Computed values

Task: estimate the ωB97M-V//ωB97X-D3(BJ) result for the gas-phase dissociation GeCl3(NEtMe)⁻ → GeCl2(NEtMe)⁻ + Cl (remark: not checked against measurements).
Answer: dissociation energy at 0 K 2.10 eV

Task: estimate the LDA result for (Ca, Si)-codoped w-AlN with Ca on 8.33% and Si on 8.33% of cation sites (ε = -2% (biaxial), (0001) film, Al₄₀Ca₄Si₄N₄₈ SQS supercell, collective wurtzite-to-wurtzite inversion via the layered-hexagonal geometry) (remark: not checked against measurements).
Answer: switching barrier 597.6 meV per formula unit, energy of the reversed state relative to the start, with the dopants left in place 1.1 meV per formula unit and spontaneous polarization (half the charge switched along c) 143.8 μC/cm²

Task: estimate the ωB97X-D3(BJ) result for the gas-phase protolysis Ru(CH3)Cp(CO)2 + HI → RuCpI(CO)2 + CH4.
Answer: activation entropy at 298 K and 1 bar (from separated reactants, singlet path) -140.4 J/(mol K) and zero-point contribution to the activation enthalpy (from separated reactants, singlet path) -1.0 kJ/mol

Q: What does r2SCAN-D4//ωB97X-D3(BJ) give for the product complex of the gas-phase abstraction IrF6 + SiH3 → IrF5 + SiH3F (triplet) (remark: not checked against measurements; strong spin-orbit coupling is left out)?
A: The enthalpy at 298 K relative to the separated reactants is -327.6 kJ/mol.

Q: What does HSE06 give for an Al–Cr defect pair (Al(Si)–Crᵢ) in c-elemental silicon (charge 0, spin 5/2, about C3v symmetry, nucleus: Si with 4 Si at 2.32 to 2.36 Å, 4.83 Å from the atom with the most spin, mean of 3 alike) (remark: the isotropic part lacks core polarization)?
A: The principal ²⁹Si hyperfine value (smallest in size) is -4.88 MHz, the principal ²⁹Si hyperfine value (middle in size) is -4.90 MHz and the principal ²⁹Si hyperfine value (largest in size) is -5.75 MHz.

Q: What does CCSD(T)//ωB97X-D3(BJ) give for dissociative ionization of gaseous Ga(NH₂)₂ to Ga(NH₂)⁺ + NH₂ + 2e⁻ by electron impact (remark: not checked against measurements)?
A: The thermochemical threshold energy at 0 K is 10.22 eV.

Task: estimate the BEEF-vdW on rescaled rev-vdW-DF2 geometries result for the Br_Ni defect 4.2 Å beneath the Al/Ni-terminated (110) surface of NiAl (remark: the same calculation in rev-vdW-DF2 missed its lab check on pure metals).
Answer: substitution energy (Br taken from gaseous HBr minus ½ H2, Ni returned to ferromagnetic solid Ni) 5.11 eV

Task: estimate the transition-state theory on CCSD(T)//PBE0-D3(BJ) result for the gas-phase reaction ZrCl4 + NH3 → ZrCl3(NH2) + HCl (remark: not checked against measurements; the saddle lies below the separated products; the barrier from the reactants' complex may be much higher).
Answer: log10 of the rate per molecule in s⁻¹ under 100 Pa of the co-reactant (200 °C) -4.9, log10 of the rate per molecule in s⁻¹ under 100 Pa of the co-reactant (300 °C) -3.4 and log10 of the rate per molecule in s⁻¹ under 100 Pa of the co-reactant (400 °C) -2.4